Calculated properties

formula; symmetry; case; theory; remark; density of states within about 0.4 eV of the Fermi energy [states/eV per atom]
TiNbSnS6; P-31c, #163; -; LDA; doubtful: the average over energy may be far from the value at the Fermi level itself, and can even change the other way; 0.277
TaFeN4; P2_12_12, #18; in the FeRuN4 lattice; vdW-DF2; -; 0.483